Calculated properties

When an O vacancy decorated with H and F near the interface of amorphous SiO<sub>2</sub> on amorphous InGaZnO<sub>4</sub> (5.6 Å into the amorphous SiO2 from interface 1) is calculated with TASK (remark: one site in one model; shallow levels aren't counted), the Fermi-level-independent charge state in the band gap of amorphous InGaZnO<sub>4</sub> is 2 e.
When hydrogen interstitial near the heterointerface of an amorphous HfO<sub>2</sub> film on amorphous InGaZnO<sub>4</sub> (0.3 Å into the amorphous HfO2 from interface 1, bonded to 1 O at charge +1, bonded to 1 In + 1 Zn at charge -1) is calculated with HSE (remark: one site in one model; shallow levels aren't counted), the Fermi-level-independent charge state in the band gap of amorphous InGaZnO<sub>4</sub> is 1 e.
When V_O near the a-Al<sub>2</sub>O<sub>3</sub>/a-InGaZnO<sub>4</sub> interface (6.4 Å into the amorphous InGaZnO4 from interface 1, at a site bonded to 2 In + 2 Zn) is calculated with r²SCAN (remark: one site in one model; shallow levels aren't counted; the defect moves or rebonds away from this site; a lower structure may be missing), the Fermi-level-independent charge state in the band gap of amorphous InGaZnO<sub>4</sub> is 2 e.